Computed values

CuSbTeO6 [P-31c, no. 163] | r²SCAN+U | small-sphere absorption in water over the 400–700 nm range: 5.6 μm²/μm³ | small-sphere absorption in water over the 700–1350 nm range: 3.3 μm²/μm³
LaPd3Au2 [P6/mmm] | DFT-r2SCAN | small-sphere absorption in water over the 400–700 nm range: 18 μm²/μm³ | small-sphere absorption in water over the 700–1350 nm range: 4.0 μm²/μm³
TbMgCo4 [F-43m, no. 216] | DFT-r2SCAN | small-sphere absorption in water over the 400–700 nm range: 19 μm²/μm³ | small-sphere absorption in water over the 700–1350 nm range: 3.8 μm²/μm³
Co2NiPdAl4 [R-3m, no. 166] | DFT-r2SCAN | small-sphere absorption in water over the 400–700 nm range: 17 μm²/μm³ | small-sphere absorption in water over the 700–1350 nm range: 11 μm²/μm³
Nb4C2BiS [P-6m2, no. 187] | DFT-r2SCAN | small-sphere absorption in water over the 400–700 nm range: 18 μm²/μm³ | small-sphere absorption in water over the 700–1350 nm range: 3.6 μm²/μm³
Ti6AuAs2 [P-62m, no. 189] | DFT-r2SCAN | small-sphere absorption in water over the 400–700 nm range: 14 μm²/μm³ | small-sphere absorption in water over the 700–1350 nm range: 3.8 μm²/μm³
Ba2AgAu3Sb4 [P-4m2] | r²SCAN+rVV10 | small-sphere absorption in water over the 400–700 nm range: 15 μm²/μm³ | small-sphere absorption in water over the 700–1350 nm range: 8.8 μm²/μm³
CaRuIn4 [Pmma, no. 51] | DFT-r2SCAN | small-sphere absorption in water over the 400–700 nm range: 13 μm²/μm³ | small-sphere absorption in water over the 700–1350 nm range: 4.3 μm²/μm³
Ba3Ir2Zn7 [I4/mmm, no. 139] | DFT-r2SCAN | small-sphere absorption in water over the 400–700 nm range: 17 μm²/μm³ | small-sphere absorption in water over the 700–1350 nm range: 12 μm²/μm³
Ti5Pd5Cu2 [C2/m, no. 12] | DFT-r2SCAN | small-sphere absorption in water over the 400–700 nm range: 13 μm²/μm³ | small-sphere absorption in water over the 700–1350 nm range: 4.6 μm²/μm³
Ni12Cu2Si7 [P-6, no. 174] | DFT-r2SCAN | small-sphere absorption in water over the 400–700 nm range: 19 μm²/μm³ | small-sphere absorption in water over the 700–1350 nm range: 6.0 μm²/μm³
Ca2MgAu6 [P-3m1, no. 164] | DFT-r2SCAN | small-sphere absorption in water over the 400–700 nm range: 31 μm²/μm³ | small-sphere absorption in water over the 700–1350 nm range: 3.9 μm²/μm³
LaMg3Ag2 [C2/m, no. 12] | DFT-r2SCAN | small-sphere absorption in water over the 400–700 nm range: 25 μm²/μm³ | small-sphere absorption in water over the 700–1350 nm range: 4.4 μm²/μm³
LaCu2 [I41/amd] | DFT-r2SCAN | small-sphere absorption in water over the 400–700 nm range: 26 μm²/μm³ | small-sphere absorption in water over the 700–1350 nm range: 4.1 μm²/μm³
Ta6Mo5Si [Immm, no. 71] | DFT-r2SCAN | small-sphere absorption in water over the 400–700 nm range: 9.8 μm²/μm³ | small-sphere absorption in water over the 700–1350 nm range: 3.5 μm²/μm³
V2MoZn [P4/mmm] | DFT-r2SCAN | small-sphere absorption in water over the 400–700 nm range: 9.9 μm²/μm³ | small-sphere absorption in water over the 700–1350 nm range: 2.8 μm²/μm³
YMn6Ga2Sn4 [P6/mmm] | DFT-r2SCAN | small-sphere absorption in water over the 400–700 nm range: 18 μm²/μm³ | small-sphere absorption in water over the 700–1350 nm range: 4.9 μm²/μm³
ScPtAu2 [I4/mmm, no. 139] | DFT-r2SCAN | small-sphere absorption in water over the 400–700 nm range: 9.5 μm²/μm³ | small-sphere absorption in water over the 700–1350 nm range: 5.7 μm²/μm³
ordered Mg0.5Zn0.5Pt [I4/mmm, no. 139] | DFT-r2SCAN | small-sphere absorption in water over the 400–700 nm range: 20 μm²/μm³ | small-sphere absorption in water over the 700–1350 nm range: 5.8 μm²/μm³
Pd5Pt2Au5 [C2/m, no. 12] | DFT-r2SCAN | small-sphere absorption in water over the 400–700 nm range: 19 μm²/μm³ | small-sphere absorption in water over the 700–1350 nm range: 4.0 μm²/μm³
Zr3Zn2 [C2/m, no. 12] | DFT-r2SCAN | small-sphere absorption in water over the 400–700 nm range: 13 μm²/μm³ | small-sphere absorption in water over the 700–1350 nm range: 4.7 μm²/μm³
SrMg2Zn9 [R-3m, no. 166] | DFT-r2SCAN | small-sphere absorption in water over the 400–700 nm range: 8.7 μm²/μm³ | small-sphere absorption in water over the 700–1350 nm range: 3.1 μm²/μm³
YIn2Sn [P4/mmm] | DFT-r2SCAN | small-sphere absorption in water over the 400–700 nm range: 12 μm²/μm³ | small-sphere absorption in water over the 700–1350 nm range: 3.5 μm²/μm³
Mg4Au2Sn [R-3m, no. 166] | DFT-r2SCAN | small-sphere absorption in water over the 400–700 nm range: 12 μm²/μm³ | small-sphere absorption in water over the 700–1350 nm range: 3.3 μm²/μm³
Ba4CrTa3O12 [Im-3m, no. 229] | r²SCAN+U | small-sphere absorption in water over the 400–700 nm range: 2.0 μm²/μm³ | small-sphere absorption in water over the 700–1350 nm range: 24 μm²/μm³
La2Pd3ZnP4 [P-4m2] | DFT-r2SCAN | small-sphere absorption in water over the 400–700 nm range: 14 μm²/μm³ | small-sphere absorption in water over the 700–1350 nm range: 8.0 μm²/μm³
ScZr5 [P-62m] | DFT-r2SCAN | small-sphere absorption in water over the 400–700 nm range: 12 μm²/μm³ | small-sphere absorption in water over the 700–1350 nm range: 4.0 μm²/μm³
VMnAl [P4/nmm, no. 129] | DFT-r2SCAN | small-sphere absorption in water over the 400–700 nm range: 9.5 μm²/μm³ | small-sphere absorption in water over the 700–1350 nm range: 4.6 μm²/μm³
Ni6BAs2 [P-62m, no. 189] | DFT-r2SCAN | small-sphere absorption in water over the 400–700 nm range: 14 μm²/μm³ | small-sphere absorption in water over the 700–1350 nm range: 3.9 μm²/μm³
Ca10Sn6F [I-42m, no. 121] | DFT-r2SCAN | small-sphere absorption in water over the 400–700 nm range: 16 μm²/μm³ | small-sphere absorption in water over the 700–1350 nm range: 2.3 μm²/μm³
CdBiSb [P1, no. 1] | r²SCAN+rVV10 | small-sphere absorption in water over the 400–700 nm range: 9.8 μm²/μm³ | small-sphere absorption in water over the 700–1350 nm range: 2.5 μm²/μm³
La7Sb [Fm-3m, no. 225] | DFT-r2SCAN | small-sphere absorption in water over the 400–700 nm range: 18 μm²/μm³ | small-sphere absorption in water over the 700–1350 nm range: 2.8 μm²/μm³